Calculated properties

[r2SCAN ΔSCF on r2SCAN+rVV10 geometries] clean Co(0001), surface Co atom (bonded to 9 Co, and to W of the adsorbate; level with the adsorbate-free surface's top heavy atom) beside the adsorbed product of the step WF5* → WF4* + F* (earlier: WF6 dissociates at its bond to F), coverage 1.19 per nm² (remark: its lab check passed, but had no case like this; its calibration, in a metal, may not carry over; the product may have lower forms; about the mean of a spin-split line): Co 2p3/2 binding energy (referenced to the Fermi level, calibrated to one measured line) = 778.83 eV